First-principles data

compound	symmetry	theory	remark	energy relative to the composition-weighted average of In₃Se₂S₂ and Al₃Se₂S₂ in their C2/m forms [meV per atom]
Al2InSe2S2	Cm	PET-OMat-S (machine-learned potential)	doubtful: the cell and its end members may not have kept one structure	36.33